r²SCAN run on Zr2Zn3Ga3 (Pmmm), Tl substituting for Ga (next to 2 Ga, 6 Zn and 4 Zr), 1 in 12 finished: lattice parameter a = 4.026 Å, length of lattice vector b = 4.069 Å, unit-cell edge length c = 8.160 Å, mean dopant–neighbour distance over the 12 closest atoms = 2.940 Å, ΔV_atom/V_atom = 1.725 %
DFT-LDA run on Ge3Si3C4 (Imm2), P substituting for Ge (site 1 of 3), 1 in 15 (remark: doubtful: it includes the strain energy of another functional's geometry) finished: substitutional energy = 0.72 eV
HISS run on BaFeTeO6 (P312), (11-20) surface, 5.1 Å film finished: ionization potential (IP) = 8.70 eV
r2SCAN+D3(BJ)-ATM run on Ca₄Ag₄BiSb₃ (Pm, No. 6) finished: formation energy per atom = -0.77 eV atom⁻¹